Computed values

K4AlCr2F12 [P42/mmc, tetragonal]; r²SCAN+U; current spin polarization along the optimal direction 0.0 %; max. AM spin splitting 0.00 eV; mean altermagnetic band splitting 0.000 eV; energy of the lowest non-altermagnetic order relative to the lowest altermagnetic order -0.5 meV per magnetic atom
ZnMnSn2O6 [R3, rhombohedral]; r²SCAN+U; current spin polarization along the optimal direction 0.0 %; max. AM spin splitting 0.00 eV; mean altermagnetic band splitting 0.000 eV
MgCoGa [Pnma, orthorhombic]; r²SCAN; current spin polarization along the optimal direction 17 %; max. AM spin splitting 0.37 eV; mean altermagnetic band splitting 0.045 eV; energy of the lowest non-altermagnetic order relative to the lowest altermagnetic order 14.8 meV per magnetic atom
Nb3VS6 [P6322, hexagonal]; r²SCAN+rVV10; current spin polarization along the optimal direction 0.0 %; max. AM spin splitting 0.02 eV; energy of the lowest non-altermagnetic order relative to the lowest altermagnetic order 1.7 meV per magnetic atom
Cu3O4 [P21/c, monoclinic]; r²SCAN; current spin polarization along the optimal direction 0.0 %; max. AM spin splitting 0.00 eV; mean altermagnetic band splitting 0.000 eV
hexagonal CoO; r²SCAN+U; current spin polarization along the optimal direction 0.0 %; max. AM spin splitting 0.00 eV; mean altermagnetic band splitting 0.000 eV; energy of the lowest non-altermagnetic order relative to the lowest altermagnetic order -34.1 meV per magnetic atom
Mn2CoAsN [I4/mcm]; r²SCAN; current spin polarization along the optimal direction 36 %; max. AM spin splitting 0.76 eV; mean altermagnetic band splitting 0.169 eV; energy of the lowest non-altermagnetic order relative to the lowest altermagnetic order 41.2 meV per magnetic atom
Cs2LiMnH6 [P-3m1]; r²SCAN; current spin polarization along the optimal direction 0.0 %; max. AM spin splitting 0.00 eV; mean altermagnetic band splitting 0.000 eV
Mn3O2F4 [P42/mnm, tetragonal]; r²SCAN+U; current spin polarization along the optimal direction 0.0 %; max. AM spin splitting 0.00 eV; mean altermagnetic band splitting 0.000 eV; energy of the lowest non-altermagnetic order relative to the lowest altermagnetic order -18.7 meV per magnetic atom
Cu2MnF6 [P21/c, monoclinic]; r²SCAN+U; current spin polarization along the optimal direction 0.0 %; max. AM spin splitting 0.00 eV; mean altermagnetic band splitting 0.000 eV; energy of the lowest non-altermagnetic order relative to the lowest altermagnetic order -0.4 meV per magnetic atom
MnF3 [C2/c, monoclinic]; r²SCAN+U; current spin polarization along the optimal direction 0.0 %; max. AM spin splitting 0.00 eV; mean altermagnetic band splitting 0.000 eV; energy of the lowest non-altermagnetic order relative to the lowest altermagnetic order -57.6 meV per magnetic atom
Mn2TlSbTe [P3m1]; r²SCAN; current spin polarization along the optimal direction 0.0 %; max. AM spin splitting 0.00 eV; mean altermagnetic band splitting 0.000 eV
LuRuO4 [Pca21, orthorhombic]; r²SCAN; current spin polarization along the optimal direction 0.0 %; max. AM spin splitting 0.00 eV; mean altermagnetic band splitting 0.000 eV; energy of the lowest non-altermagnetic order relative to the lowest altermagnetic order -1.6 meV per magnetic atom
CsFePdF6 [Imma, orthorhombic]; r²SCAN; current spin polarization along the optimal direction 0.0 %; max. AM spin splitting 0.00 eV; mean altermagnetic band splitting 0.000 eV; energy of the lowest non-altermagnetic order relative to the lowest altermagnetic order -6.1 meV per magnetic atom
Na2VF4 [Pbam, orthorhombic]; r²SCAN+U; current spin polarization along the optimal direction 0.0 %; max. AM spin splitting 0.00 eV; mean altermagnetic band splitting 0.000 eV; energy of the lowest non-altermagnetic order relative to the lowest altermagnetic order -9.3 meV per magnetic atom
PbCu2O3 [Cmme]; r²SCAN; current spin polarization along the optimal direction 0.0 %; max. AM spin splitting 0.00 eV; mean altermagnetic band splitting 0.000 eV; energy of the lowest non-altermagnetic order relative to the lowest altermagnetic order -8.4 meV per magnetic atom